Simulation summary

r2SCAN meta-GGA gives orthorhombic La-Ag compound LaAg (No. 63) a ΔH_f of -0.26 eV per atom.
DFT (PBE) gives cubic Fe2SiS4 (No. 227) a ΔH_f of -0.35 eV per atom.
r2SCAN meta-GGA predicts that AgTiVS4 (Imma) has a ΔH_f of -1.10 eV per atom.
r2SCAN meta-GGA predicts that hexagonal Sc-Ga compound ScGa3 (No. 194) has a ΔH_f of -0.46 eV per atom.
r2SCAN+rVV10 predicts that rhombohedral Ac2BiAs (actinium bismuth arsenide) (No. 166) has a ΔH_f of -1.51 eV per atom.
r2SCAN+U predicts that α-SrMnO3 (No. 194) has a ΔH_f of -2.55 eV per atom.
r2SCAN+rVV10 predicts that tetragonal ordered In0.5Al0.5S (No. 140) has a ΔH_f of -1.01 eV per atom.
DFT (PBE) gives tetragonal Rb2Cu2TiSe4 (rubidium copper titanium selenide) (No. 132) a ΔH_f of -0.96 eV per atom.
HSE06 hybrid DFT gives trigonal TlAl(SO4)2 (No. 164) a ΔH_f of -1.76 eV per atom.
r2SCAN+U gives RbLi2FeF6 (R-3) a ΔH_f of -2.96 eV per atom.
r2SCAN+rVV10 gives trigonal ArW2Te4 (No. 164) a ΔH_f of -0.07 eV per atom.
r2SCAN meta-GGA gives tetragonal ScCo4As2 (scandium cobalt arsenide) (No. 136) a ΔH_f of -0.43 eV per atom.